Simulation summary

Crystal, System, Method, Remark, Isotropic hyperfine constant a_iso of lutetium-175 [MHz], Anisotropic ¹⁷⁵Lu hyperfine constant b (A∥ = a + 2b) [MHz]
baddeleyite-type hafnium dioxide, "substitutional C on the O site next to substitutional Lu on the Hf site, charge 0, spin 1/2, on the O site with 3 Hf at a mean 2.08 Å, about C1 symmetry, nucleus: Lu with 6 O at 2.15 to 2.33 Å, part of the defect, 2.86 Å from the atom with the most spin", PBEsol on HSE06 geometries, the isotropic part lacks core polarization, -7.28, -0.81